DFT-r2SCAN run on orthorhombic Ni4GeP [Pnma], (210) surface, ISPIN = 1 finished: work function = 4.88 eV
r2SCAN+rVV10 run on CuS [Pbca] finished: density = 5.26 g/cm³, energy above competing phases = 141 meV/atom, cohesive energy = 3.75 eV/atom; vs experiment: CuS (P63/mmc): density 4.6 g/cm³ (288 to 298 K), cohesive energy 668 kJ/mol (heats of formation)
DFT-r2SCAN run on TaIr3Pd2 [P-3m1] finished: formation energy = -0.45 eV per atom
DFT-HSE06 run on ThGeO4 [P21/c] finished: calculated least direct gap = 6.04 eV, calculated band gap with spin-orbit coupling = 5.93 eV, density = 7.76 g/cm³, energy above competing phases = 58 meV/atom; vs experiment: ThGeO4 (scheelite (α), I41/a): density 7.98 g/cm³ (directly measured density)
DFT-r2SCAN run on hexagonal Ni3GeBi [P-6m2], (0001) surface (remark: on the Ni side of (0001), with the saddle 0.02 eV below the gas) finished: barrier to splitting gaseous H2 in r2SCAN = 0 eV
DFT-r2SCAN run on triclinic Ga14O20S [P-1] finished: density = 5.82 g/cm³, energy above competing phases = 30 meV/atom, cohesive energy = 4.84 eV/atom
r2SCAN+rVV10 run on SbO(AsO4) [Pnma] finished: electrons' distance to the next band at their edge = 2.11 eV, holes' least distance to the next band, among the states near their edge = 0.00 eV, hole mass in the lightest direction = 2.07 mₑ, hole mass in the heaviest direction = 26.8 mₑ, distance from the holes' edge to the other spin's = 0.00 eV, holes' distance to the next band at their edge = 0.00 eV
r2SCAN+rVV10 run on monoclinic PbSnF8 [C2/m] finished: formation energy = -2.37 eV per atom
DFT-HSE06 run on trigonal PbCd2S3 [P-3m1] finished: calculated least direct gap = 2.01 eV, calculated band gap with spin-orbit coupling = 1.17 eV
r2SCAN+rVV10 run on triclinic LiInSiTeSe3 [P1] finished: volume = 26.8 Å³ per atom
DFT-r2SCAN run on trigonal Hf10Ga4Sn3N [P31m], ISPIN = 1 finished: density = 11.68 g/cm³, cohesive energy = 5.58 eV/atom, states at Fermi level = 0.414 per eV per atom
DFT-r2SCAN run on cubic La3GaN [Pm-3m] finished: density = 6.38 g/cm³, energy above competing phases = -34 meV/atom, cohesive energy = 4.84 eV/atom, states at Fermi level = 0.45 per eV per atom
DFT-r2SCAN run on orthorhombic K2HfO3 [Cmcm] finished: density = 4.76 g/cm³, energy above competing phases = 11 meV/atom, cohesive energy = 5.49 eV/atom
DFT-r2SCAN run on MoTe2O7 [P21/c] finished: magnetic moment = 0.00 μB per atom
DD-RSH-CAM with spin-orbit coupling run on SrSbO3 [P21/c] finished: calculated band gap = 2.49 eV
DFT-r2SCAN run on rhombohedral NiCu7Al6 [R-3m] finished: shear modulus = 58 GPa, Young's modulus = 153 GPa